{"compound": "a shorted capacitor of wurtzite AlN (0001) between Ru(0001) electrodes", "system": "8 cation planes thick, hcp Ru strained to fit the film, abrupt single-domain model, with 1 N added for each outermost cation at its top interface, polarized toward the top interface", "method": "r2SCAN+rVV10", "remark": "the same calculation in HSE06 missed its lab check", "electron barrier height for polarization directed away from the interface [eV]": 3.13, "n-type SBH (polarization into the interface) [eV]": 3.22, "φBp at the interface where P points from the electrode into the film [eV]": 1.80, "Schottky barrier for holes ΦBp (P toward the contact) [eV]": 1.71}
{"compound": "In-Ga-Zn oxide (amorphous, 3:2:1 metal atomic ratio)", "system": "O atom (neighbours Ga at 1.86 Å (which has 4 O), Ga at 1.98 Å (5 O), In at 2.18 Å (6 O), In at 2.26 Å (5 O); 3.97 Å from the defect) at an O vacancy (charge 0; the missing O was bonded to 2 In and 1 Ga; nearest metals In at 1.7 Å, In at 1.9 Å, Ga at 2.6 Å, Ga at 3.1 Å and Ga at 3.4 Å), broadening of 1 eV, energy axis shifted so the ZnO peak matches experiment", "method": "r2SCAN with a full core hole", "remark": "such values missed their lab check; a learned potential made the glass", "rising-edge energy at 0.25 Mb in the O K-edge absorption spectrum [eV]": 532.74, "O K-edge absorption centroid position in the 528–548 eV window [eV]": 538.82, "location of the 1st of 3 maxima in the O K-edge absorption cross-section [eV]": 534.9, "energy position of oxygen K-edge XANES peak 2 of 3 [eV]": 539.0, "energy of the 3rd of 3 absorption maxima at the oxygen K edge [eV]": 540.4}
{"compound": "near-interfacial In_i defect in an a-Al2O3/a-InGa3Zn2O8 stack", "system": "2.8 Å into the amorphous InGa3Zn2O8 from interface 1, bonded to 6 O at charge +3, bonded to 1 Ga + 3 O at charge +1, Fermi level at the VBM of amorphous InGa3Zn2O8, against tetragonal In", "method": "hybrid DFT (HSE06)", "remark": "one site in one model; includes a wider rearrangement of the stack; not converged with the cell's size; a hybrid's energy for a metal is a doubtful reference; not checked against measurements", "ΔEf, charge state +3 [eV]": -6.95}
{"compound": "zinc-blende AlAs", "space_group": "F-43m", "system": "Si on Al's site next to Te on As's site, in its lowest form at each charge", "method": "DFT (r2SCAN)", "remark": "not checked against measurements", "relaxation volume in charge state 0 [Å^3]": 8.3, "biaxial strain coefficient of the formation energy, (001) plane, tensile strain positive, charge state q = 0 [meV/%]": -41, "minimum ∂E_form/∂ε over orientations, uniaxial tension along [110] with lateral relaxation, charge state 0 [meV/%]": -37, "maximum ∂E_form/∂ε over orientations, uniaxial tension along [110] with lateral relaxation, charge state 0 [meV/%]": -4}
{"compound": "amorphous AlF3", "system": "ligand transfer F* + BCl3 → Cl* + BFCl2, which hands Cl to a top Al atom (originally bonded to 5 F), 1.39 nm² cell", "method": "transition-state theory on r2SCAN+rVV10", "remark": "this method missed its lab check on barriers; one site of one small amorphous model; the barrier may be largely the molecule's release from another site", "log10 of the rate per vacant site in s⁻¹ for barrier crossing from the gas phase, 1 Torr and 150 °C": 2.0, "log10 of the rate per vacant site in s⁻¹ for barrier crossing from the gas phase, 1 Torr and 250 °C": 1.8, "log10 of the rate per vacant site in s⁻¹ for barrier crossing from the gas phase, 1 Torr and 350 °C": 1.7, "log10(k/s⁻¹) from the adsorbed state at 150 °C": 5.2, "log10(k/s⁻¹) from the adsorbed state at 250 °C": 6.5, "log10(k/s⁻¹) from the adsorbed state at 350 °C": 7.4}
{"compound": "monoclinic HfO2", "space_group": "P21/c", "system": "Ba on Hf's site next to Nb on Hf's site, in its lowest form at each charge", "method": "DD-r2SCAN", "remark": "the pair may not be bound; not checked against measurements", "E(−2/−3) - E_VBM [eV]": 5.48, "pressure coefficient of the (-2/-3) charge transition level with respect to the valence band edge [meV/GPa]": 26, "∂(E_CBM − ε(-2/-3))/∂P [meV/GPa]": -19}
{"compound": "zircon-type HfSiO4", "system": "Hf monovacancy complexed with a F-on-O substitution (V_{Hf}–F_{O}), charge 0, spin 1/2, about C1 symmetry, nucleus: F with 1 Si at 1.62 Å and 1 Hf at 2.46 Å, part of the defect, 3.14 Å from the atom with the most spin", "method": "hybrid DFT (HSE06)", "remark": "this charge is never the stable one", "atomic spin population (Voronoi partitioning) [electrons]": 0.001}
{"compound": "gaseous Co(vtms)(CO)2(NO)⁺", "system": "doublet, cation of: dicarbonyl(nitrosyl)(vinyltrimethylsilane)cobalt", "method": "ωB97X-D3(BJ)", "Hirshfeld spin population on the vinyltrimethylsilane ligand": 0.05, "lowest Hirshfeld spin population among the carbonyl ligands": 0.01, "maximum net Hirshfeld spin population (α − β) on one metal-bound CO": 0.02, "Hirshfeld spin population on coordinated NO": -0.80}
{"compound": "ZrSiO4", "space_group": "I41/amd", "system": "H interstitial complexed with an O monovacancy (H_{i}–V_{O}), charge 0, spin 1/2, about Cs symmetry, nucleus: Si with 1 H at 1.47 Å and 3 O at 1.61 to 1.62 Å, 3.2 Å from the atom with the most spin", "method": "hybrid DFT (HSE06)", "remark": "this charge is never the stable one", "atomic spin population (Voronoi partitioning) [electrons]": 0.039, "PAW-sphere s spin population of the atom [electrons]": 0.024, "atomic p spin population ρp (PAW sphere) [electrons]": 0.015, "d-orbital spin population in the atom's PAW sphere [electrons]": 0.008}
{"compound": "ordered In0.25Al0.75P", "space_group": "P-43m", "system": "Na-on-Al substitution (Na_{Al}), chemically ordered alloy, growth conditions giving the lowest formation energy, Δμ(Na) = -0.77 eV, Δμ(Al) = -1.24 eV with respect to elemental Na and Al", "method": "r2SCAN with HSE06 band edges", "remark": "the defect may not keep this charge in a larger cell; not checked against measurements", "charge-state +3 formation energy (EF at the VB maximum) [eV]": 3.09, "charge-state +2 formation energy (EF at the VB maximum) [eV]": 3.16}
{"compound": "Zr at the coincidence interface of Ir(111) with Ti-terminated TiN(111)", "system": "one solute atom per 1.02 nm², matched at 16:13 surface cells, rotated by 13.9°, TiN strained by 0.8% and 0.8%", "method": "DFT (r2SCAN)", "remark": "not checked against measurements; an idealized interface, with no sites tried inside the TiN; the conductor would break within itself first", "solute segregation energy to the free TiN fracture surface relative to a substitutional site in bulk Ir (negative if bound) [eV]": 2.94}
{"compound": "adsorbate-free Pt (111) facet", "system": "C atom (in CH3In; bonded to 3 H and In) of reacted InMe3 (split into CH3In (on Pt) and 2 × CH3 (on Pt)), 0.94 nm⁻² coverage", "method": "r2SCAN ΔSCF on r2SCAN+rVV10 geometries", "remark": "its lab check passed, but had no case like this; other products may be lower; a charge-transfer final state, so the main line may lie higher", "EB(C 1s) (EF = 0, calibrated to one experimental line) [eV]": 283.64}
{"compound": "Ru(0001) with 0.25 ML of O in hcp hollows, (2×2)", "system": "band of the symmetric N-C stretch of CH3 bonded to N (4 modes per cell) at the reacting site after the step Ti(NMe2)4 → Ti(NMe2)3* + NMe2*, 1.0 nm² per periodic cell", "method": "DFT (PBEsol)", "remark": "such values missed their lab check in r2SCAN+rVV10; the product may have lower forms", "mean harmonic wavenumber weighted by IR intensity [cm⁻¹]": 959}
{"compound": "[Mg(SO4)(OH)(H2O)4]⁻(aq)", "system": "octahedral, singlet, ligand bound by 1 sulfuryl O; ligand, in any protonation state: sulfate", "method": "B3LYP-D4/C-PCM with 12 explicit outer waters", "⟨d(Mg–O_sulfuryl)⟩ [angstrom]": 2.126, "mean Mg–O(hydroxido) bond length [angstrom]": 2.023, "d_avg(Mg–OH₂) [angstrom]": 2.125, "hydrogen-bond number NHB (donor: solute, acceptor: outer waters)": 6, "H-bond count with outer waters (solute as acceptor)": 9}
{"compound": "reconstructed hydroxylated tetragonal SrTiO3(001) with SrO termination, μ2-OH bridging two Sr plus lattice OH, after substitution of 1.7 OH/nm² by Cl", "system": "reaction OH(surface) + HCl(g) → Cl(surface) + H2O(g), 1.21 nm² slab cell", "method": "rev-vdW-DF2//r2SCAN+rVV10", "remark": "not checked against measurements", "ΔEr averaged over coverage from 0 to this value [eV]": -0.98, "interval-averaged reaction energy (coverage from 0.8/nm² to the current coverage) [eV]": -0.94}
{"compound": "gaseous Ga(NEt2)3", "system": "name: tris(diethylamido)gallium", "method": "G0W0@ωB97X-D3(BJ)//ωB97X-D3(BJ)", "remark": "not checked against measurements", "vertical ionization energy from occupied level 8 (counted from the HOMO, degenerate levels as one) [eV]": 13.0, "vertical ionization energy from occupied level 9 (counted from the HOMO, degenerate levels as one) [eV]": 13.3, "vertical ionization energy from occupied level 10 (counted from the HOMO, degenerate levels as one) [eV]": 13.6, "vertical ionization energy from occupied level 11 (counted from the HOMO, degenerate levels as one) [eV]": 14.0, "vertical ionization energy from occupied level 12 (counted from the HOMO, degenerate levels as one) [eV]": 14.4, "vertical ionization energy from occupied level 13 (counted from the HOMO, degenerate levels as one) [eV]": 15.0}